crystal; symmetry; system; method; result
B2 Pt7 Sr3; R-3m; -; r²SCAN; resistivity times mean free path along worst axis 45.8 ×10⁻¹⁶ Ω m²
K2ZnSnSe4; I-42m; 119Sn Mössbauer spectrum; r2SCAN+rVV10; "isomer shift against CaSnO3 or SnO2 (Sn) 1.56 mm/s; quadrupole splitting (Sn) 0.30 mm/s; field gradient Vzz (Sn) -3.65 ×10²¹ V/m²; field gradient's asymmetry (Sn) 0.00"